DFT results

crystal  symmetry  theory  magnetic moment [μB/atom]
tetragonal pentamolybdenum trisilicide  #140  HSE  0.00